Calculated properties

Formula, Symmetry, System, Method, Cell volume per atom [Å³/atom]
InPdLi₂, F4̄3m, +0.75% uniaxial strain parallel to [111], PET-MAD-S 1.6 (machine-learned potential), 16.1